| Formula | Symmetry | Theory | Mass density [g cm⁻³] | Mean nearest-neighbour (NN) spacing [Å] | a [Å] | Lattice constant c [Å] | ⟨d⟩ from the Pb site to its 4 NNs [Å] |
|---|---|---|---|---|---|---|---|
| PbGe11 | P3m1 | DFT-PBE | 5.499 | 2.525 | 4.126 | 20.61 | 2.702 |